crystal & symmetry & system & functional & remark & result & expt. \\
\hline
ZrInTe & I4/mmm & (100) surface, 6.0 Å film & HSE12s & - & work function φ 4.18 eV & - \\
RhNiCu2Al4 & C2 & Fe substituting for Ni, 1 in 4 & DFT (PBEsol) & - & density of states within about 0.4 eV of the Fermi energy 0.347 states/eV per atom; spin polarisation in the vicinity of the Fermi level -0.14 %; net spin magnetization integrated over the cell 0.502 μB; largest local spin magnetic moment μ$_{spin}$ 0.564 μB & - \\
trigonal Hf$_3$TaS$_7$Se & P3m1 & chlorine replacing sulfur (site 4 of 7), 1 in 28 & HSE06+D3(BJ) & doubtful: the average over energy may be far from the value at the Fermi level itself, and can even change the other way & density of states within about 0.4 eV of the Fermi energy 0.121 states/eV per atom & - \\
tetragonal Y$_2$RuAgC & P4/mmm & lanthanum replacing yttrium, 1 in 12 & optB88-vdW & - & density of states within about 0.4 eV of the Fermi energy 0.464 states/eV per atom & - \\
hexagonal YNb$_2$B$_6$ & P6/mmm & - & PBEsol+DMFT & - & calculated VBM–CBM gap 0.00 eV & - \\
(010)-oriented orthorhombic Y$_3$Si surface & Pnma & 13.6 Å film & hybrid DFT (HSE06) & - & calculated VBM–CBM gap 0.00 eV & - \\
(100)-oriented tetragonal Ta$_4$Ru surface & I4/m & 10.8 Å film & DFT (r2SCAN) & - & surface energy γ 2.93 J m⁻² & - \\
hexagonal Zr$_3$InN$_2$ & P6$_3$/mmc & carbon replacing nitrogen, 1 in 12 & hybrid DFT (HSE06) & - & density of states within about 0.4 eV of the Fermi energy 0.392 states/eV per atom & - \\
tetragonal TiPd$_6$In & P4/mmm & - & rMS-RPBEl & - & density of states within about 0.4 eV of the Fermi energy 0.527 states/eV per atom & - \\
rhombohedral La$_8$GeSe$_4$S$_3$ & R$\bar{3}$m & - & DFT (PBEsol) & - & C33 109.6 GPa; C44 64.69 GPa; Voigt-Reuss-Hill Poisson ratio ν$_{VRH}$ 0.280 & - \\
(010)-oriented orthorhombic V$_5$Ru$_6$Si surface & Cmmm & 19.0 Å film & hybrid DFT (HSE06) & doubtful: it includes the strain energy of another functional's geometry & surface energy γ 2.71 J m⁻² & - \\
cubic MgTiFe$_4$ & F$\bar{4}$3m & silver replacing magnesium, 1 in 4 & DFT (PBEsol) & doubtful & density of states within about 0.4 eV of the Fermi energy 0.849 states/eV per atom; spin polarisation in the vicinity of the Fermi level 1.49 %; net spin magnetization integrated over the cell 21.64 μB; largest local spin magnetic moment μ$_{spin}$ 1.598 μB & - \\
(110)-oriented orthorhombic ordered GaAs$_{0.5}$Sb$_{0.5}$ surface & Pmn2$_1$ & 8.1 Å film & DFT (PBEsol) & - & calculated smallest valence-to-conduction band gap at the same k-point 0.694 eV & bulk GaAs0.5Sb0.5 (alloy, F-43m): band gap 0.81 eV \\
(10$\bar{1}$0)-oriented rhombohedral K$_4$ZnSb$_2$ surface & R$\bar{3}$m & 8.6 Å film & PET-OMat-S+D3(BJ) (machine-learned potential) & - & surface energy γ 0.35 J m⁻² & - \\
orthorhombic GdY$_2$Ag$_3$In$_3$ & Amm2 & - & PET-OMat-S (machine-learned potential) & - & average volume per atom 23.8 Å³/atom & - \\
Ba2Au3Sn4Ge & P-4m2 & neutral Au vacancy (5-fold site), 30-atom cell, from the pure elements & SevenNet-l3i5 (machine-learned potential) & - & formation enthalpy 0.84 eV & - \\
antiperovskite Cu4N & Pm-3m & - & PBEsol+SOC & - & density of states within about 0.4 eV of the Fermi energy 0.343 states/eV per atom & - \\
monoclinic MgZnCdS$_2$Se & Cc & - & DFT (PBEsol) & - & E$_{onset}$ (α = 10 μm⁻¹) 3.408 eV; reflectance at 589 nm 22.80 %; real part of the complex refractive index at 589 nm 2.817; k at 589 nm 0.165; real part of the complex refractive index at 193 nm 2.238; k at 193 nm 1.857 & - \\
tetragonal AuAgIn & I4mm & neutral vacant indium site, 27-atom cell, from the pure elements & hybrid DFT (HSE06) & doubtful: it includes the strain energy of another functional's geometry & formation enthalpy 0.76 eV & - \\
(100)-oriented monoclinic TaMo$_{10}$ surface & C2/m & 16.8 Å film & hybrid DFT (HSE06) & - & density of states within about 0.2 eV of the Fermi energy 0.523 states/eV per atom & - \\
(110)-oriented tetragonal Hf$_5$Mn$_4$Ga surface & P4/mmm & 8.9 Å film & DFT (r2SCAN) & - & surface energy γ 1.65 J m⁻² & - \\
(101)-oriented tetragonal Fe$_5$Co$_4$Ni surface & P4/m & 10.3 Å film & EAM (force field) & - & surface energy γ 2.02 J m⁻² & - \\
(010)-oriented monoclinic Al$_2$Te$_3$ surface & Cc & 6.3 Å film & rev-vdW-DF2 & doubtful: it includes the strain energy of another functional's geometry & surface energy γ 0.42 J m⁻² & - \\
orthorhombic YSc$_3$As$_4$ & Cmmm & - & DFT (LDA) & - & calculated VBM–CBM gap 0.00 eV & - \\
In6GaBi & P4/mmm & Pb substituting for In (next to 4 Ga and 8 In), 1 in 24 & MS-B86bl & doubtful: it includes the strain energy of another functional's geometry & energy of substitution 0.17 eV & - \\
(100)-oriented tetragonal PtZn$_3$ surface & I4/mmm & 3.7 Å film & hybrid DFT (HSE06) & doubtful: it includes the strain energy of another functional's geometry & surface energy γ 1.10 J m⁻² & - \\
ZrTa2C3 & Immm & neutral Zr vacancy, 30-atom cell & DFT (r2SCAN) & - & mean radial shift ⟨Δr⟩ of the defect's first neighbours (negative if inward) 0.031 angstrom; largest displacement magnitude among host-lattice atoms 0.130 angstrom & - \\
(10$\bar{1}$0)-oriented hexagonal ZrRuAl surface & P$\bar{6}$2m & 8.4 Å film & DFT (PBEsol) & - & work function φ 3.92 eV & - \\
rhombohedral AlBN$_2$ & R3m & neutral boron-on-aluminum antisite, 64-atom cell & DFT (r2SCAN) & - & mean radial shift ⟨Δr⟩ of the defect's first neighbours (negative if inward) -0.189 angstrom; largest displacement magnitude among host-lattice atoms 0.191 angstrom & - \\
tetragonal Au$_5$Cu$_4$Al & P4/mmm & mercury replacing gold (next to 2 Au and 8 Cu), 1 in 20 & SCAN+rVV10 & - & density of states within about 0.4 eV of the Fermi energy 0.278 states/eV per atom & - \\
SrHOBr & C2/m & N substituting for O, 1 in 8 & DFT (r2SCAN) & - & net spin magnetization integrated over the cell 1 μB; largest local spin magnetic moment μ$_{spin}$ 0.284 μB & - \\
rhombohedral Cu$_{17}$In$_2$ & R$\bar{3}$m & palladium replacing copper (14-fold site), 1 in 34 & hybrid DFT (HSE06) & - & energy of substitution -0.86 eV & - \\